Computed values

PBEsol predicts that In5As2P2Sb [P1] (P1 order with 56% unlike pairs) has a ΔE relative to the P1 ordered structure (67% unlike pairs) of 1.241 meV per atom.

r2SCAN+SOC predicts that monoclinic MgIn₂SeSTe₂ [Pc] (remark: doubtful: it includes the strain energy of another functional's geometry) has a ΔE relative to the P1 ordered structure (67% unlike pairs) of 12.15 meV per atom.

MACE-MPA-0 (machine-learned potential) predicts that triclinic Zr₃S₂Te₂Se₂ [P1] (ordered P1 structure with 60% unlike-atom pairs) (remark: doubtful: it includes the strain energy of another functional's geometry) has a ΔE relative to the P1 ordered structure (67% unlike pairs) of 0.190 meV per atom.

PET-OMat-S (machine-learned potential) predicts that monoclinic Ag₂CdGeTe₃S [Cm] (ordered Cm structure with 67% unlike-atom pairs) has a ΔE relative to the P1 ordered structure (67% unlike pairs) of 4.085 meV per atom.